Computed values

compound & system & theory & closest approach of the molecule's Ru to any inhibitor H atom [angstrom] & precursor Ru height above the top non-hydrogen atom of the undisturbed layer [angstrom] & q$_{Bader}$ of the adsorbed molecule [e] \\
\hline
bare Cu(111) slab & (1-ethyl-1,4-cyclohexadiene)(ethylbenzene)ruthenium adsorbed on a full inhibitor layer of aniline (bound by aniline → C6H6N* + ½ H2; 5.4 per nm²), less one molecule per cell,, A = 1.48 nm² per cell & r2SCAN+rVV10 & 3.14 & 3.3 & 0.06 \\